Calculated properties

Crystal	Space group	Method	Result
CuGaW2O8 (copper gallium tungsten oxide)	P2	CHGNet 0.3.0 (machine-learned potential)	G_VRH 41.95 GPa; VRH Young's modulus 113.8 GPa; Poisson's ratio (Hill) 0.357; polycrystalline longitudinal elastic wave velocity v_l 4.945 km s⁻¹; shear sound speed (polycrystalline) 2.333 km s⁻¹; Debye characteristic temperature from elastic data 348.4 K
TaNb2BiO10 (tantalum niobium bismuth oxide)	P-4	PBEsol	E_form -2.2 eV/atom